Calculated properties

When orthorhombic Hg₂AuAgTe₂I₂ (#26) is calculated with DFT (PBEsol), the average nearest-neighbor distance around Au (CN = 5) is 2.869 Å.